Calculations on a tungsten substitutional on tantalum (14-fold site) in Cu2Ta3 (I4/mmm, tetragonal) (W doping level: 16.7%) with MS-B86bl yield a density of states within about 0.4 eV of the Fermi energy of 0.516 states/eV per atom.
With HSE06 hybrid DFT, we obtain for Cd substituting for Ti in Ba2TiNbO6 (Fm-3m) (1 in 4) a density of states within about 0.4 eV of the Fermi energy of 0.093 states/eV per atom.
With HSE06+D3(BJ), we obtain for a selenium substitutional on tellurium (3-fold site) in hexagonal Sb2Te (P-3m1, trigonal) (Se doping level: 16.7%) (remark: doubtful) a density of states within about 0.4 eV of the Fermi energy of 0.141 states/eV per atom.
Calculations on Ga5AlZn2Ti4 (Cm, monoclinic) with r2SCAN meta-GGA yield a density of states within about 0.4 eV of the Fermi energy of 0.412 states/eV per atom and an energy of mixing ΔE_mix (reference states: Ti2ZnAl3 and Ti2ZnGa3, both in space group Cmmm) of -2.582 meV/atom.
Calculations on a niobium substitutional on hafnium (next to 12 Al, 1 Hf and 3 Ti) in Al8TiHf3 (R3m, rhombohedral) (substitution level 1/12) with HSE06 hybrid DFT yield a density of states within about 0.4 eV of the Fermi energy of 0.307 states/eV per atom.
With TM, we obtain for neutral carbon at an interstitial site in Ag2LaSrGe2 (P-3m1, trigonal) (periodic cell with 24 atoms) a density of states within about 0.4 eV of the Fermi energy of 0.452 states/eV per atom.
Calculations on CuGe3As4 (Pmn2_1, orthorhombic) with DFT-LDA yield a density of states within about 0.4 eV of the Fermi energy of 0.346 states/eV per atom.
With DFT (PBEsol), we obtain for Pd9Te17N (R3m) a density of states within about 0.4 eV of the Fermi energy of 0.478 states/eV per atom.
With DFT (PBEsol), we obtain for a neutral silver vacancy (site 4 of 5) in Sn4Cu6Ag5Ni (Pm, monoclinic) (periodic cell with 32 atoms) a density of states within about 0.4 eV of the Fermi energy of 0.338 states/eV per atom.
With BLYP, we obtain for a manganese substitutional on ruthenium in Al4Cu2Ir2Ru (C2, monoclinic) (substitution level 1/4) a density of states within about 0.4 eV of the Fermi energy of 0.621 states/eV per atom, a spin polarization near the Fermi level of 4.56 %, a M_tot per cell of 3.001 μB and a largest on-site spin moment of 1.888 μB.
Calculations on Sr2Ir2GaGe (P4mm) with HSE06 hybrid DFT yield a density of states within about 0.4 eV of the Fermi energy of 0.390 states/eV per atom.
Calculations on a bromine substitutional on tellurium in Sc3As2Te (P6_3/mmc, hexagonal) (substitution level 1/8) with DFT-LDA yield a density of states within about 0.4 eV of the Fermi energy of 0.330 states/eV per atom.
With DFT (PBEsol), we obtain for Ni2FeMn2 (C2/m, monoclinic) a density of states within about 0.4 eV of the Fermi energy of 1.326 states/eV per atom, a spin polarization near the Fermi level of -9.99 %, a largest on-site spin moment of 2.316 μB and an energy of mixing ΔE_mix (reference states: Mn2Fe3 and Mn2Ni3, both in space group R-3m) of -1.854 meV/atom.
Calculations on a molybdenum substitutional on tin in SnAu5 (R32, rhombohedral) (substitution level 1/4) with MS-B86bl yield a density of states within about 0.4 eV of the Fermi energy of 0.424 states/eV per atom.
Calculations on Ti substituting for Mo in Mo6BiSe8 (R-3) (1 in 12) with HSE06 hybrid DFT (remark: doubtful: the cells may differ in a second way, such as a distortion that only some of them made, so their differences needn't come from the stated change) yield a density of states within about 0.4 eV of the Fermi energy of 0.114 states/eV per atom.
With r2SCAN+SOC, we obtain for a neutral native barium interstitial in AlGaBa (P3m1, trigonal) (periodic cell with 54 atoms) a density of states within about 0.4 eV of the Fermi energy of 0.587 states/eV per atom.
Calculations on a neutral Sn interstitial in Zr6AuSn2 (P31m) (27-atom cell) with DFT (PBEsol) yield a density of states within about 0.4 eV of the Fermi energy of 0.793 states/eV per atom.
Calculations on AgYCd2 (Imm2, orthorhombic) with HSE06 hybrid DFT yield a density of states within about 0.4 eV of the Fermi energy of 0.360 states/eV per atom.
Calculations on Al substituting for Ga in Ti10Ga6N (P-31m) (8.33% Al) with r2SCAN meta-GGA yield a density of states within about 0.4 eV of the Fermi energy of 0.849 states/eV per atom.
With DFT (PBEsol), we obtain for a tin substitutional on zinc in ZnCu6Pd (P-6m2, hexagonal) (substitution level 1/6) a density of states within about 0.4 eV of the Fermi energy of 0.327 states/eV per atom.
With mBEEF, we obtain for Mg3Ru2Ga3 (P-62m) a density of states within about 0.4 eV of the Fermi energy of 0.457 states/eV per atom.
Calculations on Sn3Cu7Pd2 (Imm2, orthorhombic) with HSE06 hybrid DFT yield a density of states within about 0.4 eV of the Fermi energy of 0.245 states/eV per atom.
Calculations on a neutral Rh-on-Co antisite in ScRhCoSi2 (I-4m2) (25-atom cell) with WC yield a density of states within about 0.4 eV of the Fermi energy of 0.488 states/eV per atom.
With HSE06 hybrid DFT, we obtain for Au7Pd3 (C2/m, monoclinic) a density of states within about 0.4 eV of the Fermi energy of 0.234 states/eV per atom.